Computed values

Task: estimate the transition-state theory on r2SCAN+rVV10 (no better than guessing on published processes) result for the initial uptake of HfCl4 after the inhibitor (dimethylamino)trimethylsilane (100 Pa; a full layer wherever it stays) on Si(100)-(2×1), with one Cl on each dimer atom versus amorphous SiO2 with 4.1 OH per nm² (precursor at 10 Pa) (remark: this method missed its lab check on sticking probabilities; first steps on ideal surfaces, not a film's selectivity; one patch of a glass that a learned potential made; the limits are for a further step that takes 1 s or no time; the slab has a lower form; this approach missed its lab check on selectivity; uptake on Cl-terminated Si is rough; uptake on SiO2 may be too high).
Answer: lower limit of log₁₀[r_uptake(Cl-terminated Si)/r_uptake(SiO2)] at 150 °C -26.2, lower limit of log₁₀[r_uptake(Cl-terminated Si)/r_uptake(SiO2)] at 250 °C -23.3, upper bound on log₁₀[r_uptake(Cl-terminated Si)/r_uptake(SiO2)] at T = 150 °C -16.2 and upper bound on log₁₀[r_uptake(Cl-terminated Si)/r_uptake(SiO2)] at T = 250 °C -13.1